Q: What does DFT-PBEsol give for HfO2:(La,Nb) in the polar Pca2₁ phase, on 3.12% and 3.12% of cation sites respectively (zero stress, one Hf30LaNbO64 special quasirandom structure (SQS)) (remark: not checked against measurements)?
A: The orientationally averaged ε∞ is 5.20.

Q: What does DFT-PBEsol give for B-doped polar orthorhombic HfO2 (Pca2₁) with B on 12.5% of cation sites and charge-compensating vacancies on 3.12% of O sites (zero stress, one Hf28B4O62 special quasirandom structure (SQS)) (remark: not checked against measurements)?
A: The orientationally averaged ε∞ is 4.75.

Task: estimate the DFT (LDA) result for Pca21-phase ZrO2 doped with 6.25% Gd and 3.12% Ge (cation-site basis) and containing 1.56% compensating O vacancies (O-site basis) (zero stress, one Zr29Gd2GeO63 special quasirandom structure (SQS)) (remark: not checked against measurements).
Answer: orientationally averaged ε∞ 5.39

Q: What does DFT (LDA) give for P21/c HfO2 with 12.5% of the cations replaced by Pr, charge-balanced by O vacancies at 3.12% site concentration (zero stress, one Hf28Pr4O62 special quasirandom structure (SQS)) (remark: not checked against measurements)?
A: The orientationally averaged ε∞ is 4.90.

Q: What does DFT (LDA) give for tetragonal-phase HfO2 (P42/nmc) with substitutional nitrogen on 3.12% of the anion sublattice and 1.56% of oxygen sites left empty as compensating vacancies (constrained to polar-phase (111) (ε_biaxial = 0%), own most stable orientation, Hf32O61N2 per cell) (remark: not checked against measurements; the tetragonal cell is distorted, and is tetragonal only on average)?
A: The orientationally averaged ε∞ is 5.28.

Task: estimate the DFT-r2SCAN result for tetragonal (P42/nmc) ZrO2 with Ge on 6.25% of the cation sites (clamped to the polar phase's (111) plane at +3% biaxial strain, in its own lowest orientation, one quasi-random Zr30Ge2O64 cell) (remark: not checked against measurements; the tetragonal cell is distorted, and is tetragonal only on average).
Answer: orientationally averaged ε∞ 4.93

Task: estimate the DFT-PBEsol result for t-ZrO2:Cd (P42/nmc) with 3.12% Cd on the cation sublattice and 1.56% charge-compensating V_O on the O sublattice (zero stress, one Zr31CdO63 special quasirandom structure (SQS)) (remark: not checked against measurements).
Answer: orientationally averaged ε∞ 5.55

Q: What does r2SCAN+rVV10 give for t-HfO2:Ba (P42/nmc) with 3.12% Ba on the cation sublattice and 1.56% charge-compensating V_O on the O sublattice (epitaxially strained to the (001) plane of the polar phase at 0% biaxial strain, in its own lowest-energy orientation, single Hf31BaO63 SQS) (remark: not checked against measurements; the tetragonal cell is distorted, and is tetragonal only on average)?
A: The orientationally averaged ε∞ is 4.71.